DFT results

Zr3Pt2AuAl3 (P31m), Fe substituting for Pt, 1 in 6 / HISS / density of states within about 0.4 eV of the Fermi level 0.245 states/eV per atom
Cs2MoF6 (P-3m1, No. 164), potassium on the cesium site, substitution level 1/6 / DFT (PBEsol) / density of states within about 0.4 eV of the Fermi level 0.462 states/eV per atom / spin polarisation near the Fermi level 100 % / net spin moment of the cell 6 μB / largest spin moment on one atom 1.216 μB
BaInAs (Pnma, No. 62), phosphorus on the arsenic site, P doping level: 12.5% / hybrid DFT (HSE06) / density of states within about 0.4 eV of the Fermi level 0.139 states/eV per atom
PbPdO2 (Imma), Ni substituting for Pd, 1 in 8 / DFT (r2SCAN) / density of states within about 0.4 eV of the Fermi level 0.074 states/eV per atom
Sr2MgIn3Al4 (P-4m2, No. 115), tin on the aluminum site (site 1 of 3), substitution level 1/16 / DFT (PBEsol) / density of states within about 0.4 eV of the Fermi level 0.293 states/eV per atom
Sr2AuAl7 (P4mm, No. 99), neutral gold self-interstitial, 40 atoms/cell / hybrid DFT (HSE06) / density of states within about 0.4 eV of the Fermi level 0.259 states/eV per atom
ZrTa3Si4C8 (P1) / DFT (PBEsol) / density of states within about 0.4 eV of the Fermi level 0.301 states/eV per atom / energy of mixing from TaSiC2 and ZrSiC2 in the Cm structure -3.147 meV/atom
V6IrGa (Pm-3, No. 200), germanium on the gallium site, substitution level 1/4 / rMS-RPBEl / density of states within about 0.4 eV of the Fermi level 0.928 states/eV per atom
Pt3AgCu8 (Pmmm), Fe substituting for Pt (next to 12 Cu), 1 in 12 / DFT (PBEsol) / density of states within about 0.4 eV of the Fermi level 0.479 states/eV per atom / spin polarisation near the Fermi level -18.13 % / net spin moment of the cell 3.519 μB / largest spin moment on one atom 2.928 μB
Sc3ZrO (Cm, No. 8), neutral oxygen vacancy (next to 6 Sc), 30 atoms/cell / vdW-DF / density of states within about 0.4 eV of the Fermi level 1.164 states/eV per atom
W4Ni11Pt (I-42m) / DFT (PBEsol) / density of states within about 0.4 eV of the Fermi level 0.394 states/eV per atom
Mg4Au3Ge (P4/mmm), neutral Au vacancy (next to 6 Au and 8 Mg), 32-atom cell / DFT (r2SCAN) (remark: doubtful) / density of states within about 0.4 eV of the Fermi level 0.253 states/eV per atom
ZrPtNi4 (F-43m, No. 216), neutral interstitial nitrogen atom, 24 atoms/cell / hybrid DFT (HSE06) / density of states within about 0.4 eV of the Fermi level 0.497 states/eV per atom
Sr2PdCu4Sb3 (C222, No. 21) / MS0 / density of states within about 0.4 eV of the Fermi level 0.289 states/eV per atom
Ag2Zn7 (P-31m, No. 162), neutral silver vacancy, 27 atoms/cell / DFT (r2SCAN) / density of states within about 0.4 eV of the Fermi level 0.290 states/eV per atom
Sn6As2Se3S (P-1, No. 2) / DFT (PBEsol) / density of states within about 0.4 eV of the Fermi level 0.416 states/eV per atom
Hf4SnAsN2 (P-6m2) / N12 (remark: doubtful) / density of states within about 0.4 eV of the Fermi level 0.372 states/eV per atom
Yb3Si5 (P31m), Ge substituting for Si (3-fold site), 1 in 15 / DFT (r2SCAN) (remark: doubtful) / density of states within about 0.4 eV of the Fermi level 4.053 states/eV per atom
CaLa2In9 (P4/mmm, No. 123), neutral indium vacancy (site 3 of 4), 24 atoms/cell / DFT (r2SCAN) / density of states within about 0.4 eV of the Fermi level 0.486 states/eV per atom
Sc2NbPt9 (P4/mmm, No. 123), iridium on the platinum site (site 2 of 4), substitution level 1/18 / SOGGA11 / density of states within about 0.4 eV of the Fermi level 0.450 states/eV per atom
Mg3Zn8Sn (P3m1, No. 156), neutral zinc vacancy (site 2 of 4), 36 atoms/cell / vdW-DF2 / density of states within about 0.4 eV of the Fermi level 0.322 states/eV per atom
L10 AuCu (P4/mmm, No. 123), antimony on the copper site, substitution level 1/16 / DFT (PBEsol) / density of states within about 0.4 eV of the Fermi level 0.303 states/eV per atom
ZrTaAlC (Imm2, No. 44) / r2SCAN+D3(BJ)-ATM+SOC / density of states within about 0.4 eV of the Fermi level 0.317 states/eV per atom
Yb3Cu4Si4 (C2/m, No. 12), neutral ytterbium vacancy (12-fold site), 33 atoms/cell / DFT (PBEsol) (remark: doubtful: the average over energy may be far from the value at the Fermi level itself, and can even change the other way) / density of states within about 0.4 eV of the Fermi level 2.955 states/eV per atom